DFT results

r2SCAN molecular dynamics run on Si3N4 (amorphous, rearranged, with NH2 and NH), one impact of a neutral 25 eV He atom, normally incident, aimed 1.12 Å from N at depth 4.2 Å and 0.41 Å from Si at depth 5.2 Å, substrate temperature 0 K, depths relative to the highest substrate atom, negative above it (remark: the pseudopotentials make the closest collision's repulsion too low; one trajectory, not a mean; a learned potential made the glass) finished: slab kinetic energy at 54.3 fs = 4.63 eV, slab kinetic energy at 95 fs = 4.86 eV
r2SCAN molecular dynamics run on pristine tungsten (110) surface, one impact of a neutral 75 eV Ar atom, θ_i = 0° from the normal, aim point 0.1 Å off the topmost W, impact parameter b = 0.10 Å (top W) and 1.48 Å (W, 2.1 Å deep), T_slab = 0 K, depth = 0 at the topmost host atom, positive downward (remark: one trajectory, not a mean) finished: slab kinetic energy at 673.2 fs = 7.94 eV